Computed values

formula, space group, case, theory, result
Se5 Sn4 Zn1, I4/mmm, under 2 GPa, r2SCAN meta-GGA, lattice parameter a 4.177 Å; unit-cell parameter c 29.09 Å; ρ 6.118 g cm⁻³; mean nearest-neighbour distance 2.684 Å; shortest Se–neighbor distance in the first coordination shell 2.490 Å; longest Se bond length in the first coordination shell 3.196 Å
Ni2AsP2O10, P21/m, -, PBE+U, lattice parameter a 4.749 Å; lattice parameter b 8.448 Å; unit-cell parameter c 9.177 Å; β (conventional cell) 97.80 °